r2SCAN+rVV10 gives a w-Al0.67Sc0.33N(0001) capacitor (W(110) electrodes, shorted, V = 0) (8 cation planes thick, ordered alloy with zigzag chains of the rarer cation, bcc W strained to fit the film, abrupt single-domain model, polarized from bottom to top, with one N moved from the film's outermost layer into the electrode at the top interface, one per 83 Å², neutral cell, planes counted from the interface that the polarization points away from) (remark: not checked against measurements) an out-of-plane polar offset Δz(cation–anion) at cation plane 7 of 0.51 Å and an out-of-plane polar offset Δz(cation–anion) at cation plane 8 of 0.61 Å.

r2SCAN+rVV10 gives (001)-oriented polar orthorhombic Hf0.5Zr0.5O2 (space group Pca2_1) between short-circuited tantalum-terminated TaN(111) electrodes (8 cation planes thick, ordered alloy, rock-salt TaN strained to fit the film, abrupt single-domain model, polarization counted from cubic fluorite, with 1/2 O added and 1/2 H added for each outermost cation at its top interface, polarized away from the top interface, planes counted from the interface that the polarization points away from) (remark: not checked against measurements; an electrode reconstructed) an out-of-plane polar offset Δz(cation–anion) at cation plane 7 of 0.35 Å.

r2SCAN+rVV10 gives a wurtzite GaN(0001) film sandwiched between V-terminated VN(111) electrodes under short-circuit conditions (8 cation planes thick, rock-salt VN strained to fit the film, single domain, planes counted from the interface that the polarization points away from) (remark: not checked against measurements; an interface reacted) an out-of-plane polar offset Δz(cation–anion) at cation plane 7 of 0.68 Å and an out-of-plane polar offset Δz(cation–anion) at cation plane 8 of 0.14 Å.